WRu3 [Pm-3m] / GGA-PBE / N(E) within ~0.2 eV of E_F: 0.910 states/eV per atom / average electron speed at the Fermi level: 4.841 10⁵ m/s / polycrystalline shear modulus in the Voigt-Reuss-Hill approximation: 168.9 GPa / modulus of elasticity (Hill average): 429.9 GPa / elastic stiffness constant C11: 459.2 GPa / elastic stiffness constant C12: 242.5 GPa